- AlAsGa₃Sb₃ [Pm]: HSE theoretical bandgap energy 0.25 eV
- BeMnO₄Zn₂ [I4̄2m], under uniaxial strain of -2.4% in the [110] direction, other dimensions fixed: HSE theoretical bandgap energy 2.20 eV
- Al₃AuRh₂Zr₃ [P6̄2m]: rMS-RPBEl theoretical bandgap energy 0.00 eV
- NaInGeF6 [P312], on the lattice of NaInSnF6: r²SCAN theoretical bandgap energy 4.32 eV